DFT results

With DFT-r2SCAN, we obtain for the (102) facet of TiLaN2 in P4/nmm a γ_surf of 1.25 J/m^2.
With DFT-r2SCAN, we obtain for RuInSrO5 in P212121 a formation energy per atom of -1.90 eV atom⁻¹.
Calculations on PtCu2P2 in P1 with r2SCAN+rVV10 yield a magnetic moment of 0.00 μB per atom.
Calculations on Bi2O3 in I-43d with DFT-r2SCAN yield a magnetic moment of 0.00 μB per atom.
Calculations on TeO2F2 in I41md with DFT-r2SCAN yield a G of 33 GPa and a tensile modulus of 88 GPa.
Calculations on Th2MnN3 in Immm with DFT-PBEsol yield a magnetic moment of 0.00 μB per atom.
With r2SCAN+rVV10, we obtain for Si2CO2 in P21 an energy above the lowest-energy combination of other phases of 68 meV per atom.
With G₀W₀@r2SCAN, we obtain for CsMgCl3·6H2O in C2/c a calculated direct–fundamental quasiparticle gap difference (G₀W₀, electron–hole interaction neglected) of 0.00 eV.
With r2SCAN+U, by a search for non-collinear orders, we obtain for Rh4Fe3MnO12 in P-6m2 a total magnetic moment allowing for noncollinear order of 0.00 μB per formula unit.
Calculations on AlNiSrSi2 in P4/nmm with DFT-r2SCAN yield a cell volume per atom of 17.6 Å^3/atom.
With PET-OMat, harmonic, on a structure that the potential relaxed and DFT didn't, we obtain for RuIn2O5 in Pnma a lowest Γ-point optical phonon frequency from a machine-learned potential (negative if imaginary) of 56 cm^-1, a highest zone-centre mode wavenumber from an ML force field neglecting LO/TO splitting of 815 cm^-1, a lowest cell-doubling zone-boundary phonon frequency (MLIP, imaginary modes shown as negative) of 31 cm^-1, a wavenumber of the largest imaginary mode from a machine-learned force field (written as negative, 0 if absent) of 0 cm^-1, a highest phonon wavenumber calculated with a machine-learning force field of 835 cm^-1 and a mean phonon frequency ⟨ω⟩ (MLIP) of 328 cm^-1.
Calculations on TiYN2 in R-3m with DFT-r2SCAN yield a mass density of 5.83 g cm⁻³, an energy above the lowest-energy combination of other phases of 120 meV per atom, a cohesion energy of 6.43 eV atom⁻¹ and a density of states at the Fermi level of 0.33 per eV per atom.
With r2SCAN+rVV10, we obtain for Zn2IrSb in P63/mmc a mass density of 9.43 g cm⁻³, an energy above the lowest-energy combination of other phases of 318 meV per atom, a cohesion energy of 3.44 eV atom⁻¹ and a density of states at the Fermi level of 0.57 per eV per atom.
With r2SCAN+rVV10, we obtain for YScSe3 in Pnma (no spin) a formation energy per atom of -2.08 eV atom⁻¹.
With HSE06+D3, we obtain for MnGeTeO6 in P321 a formation energy per atom of -1.56 eV atom⁻¹.
Calculations on Ni6Co2YLaB2 in P6/mmm (compare: mixture) with PBEsol against the same mixture relaxed again yield an energy above the competing phase assemblage at the GGA-PBEsol level of 28 meV per atom.